| crystal | space group | system | functional | ΔE for Cl₂ release [eV per molecule] | weight fraction released as Cl₂ in the first step [%] |
|---|---|---|---|---|---|
| Rb2CuCl4 | Cmce | - | r²SCAN+rVV10 | 2.72 | 18.8 |
| RbCuCl₄ | C2/c, #15 | - | r²SCAN+rVV10 | 0.35 | 12.2 |
| Na₃ThCl₇ | P6₃mc, #186 | species: Cl2 | r²SCAN+rVV10 | 6.47 | 25.8 |
| molysite (FeCl₃) | R3̄, #148 | species: Cl2 | r²SCAN | 1.90 | 7.3 |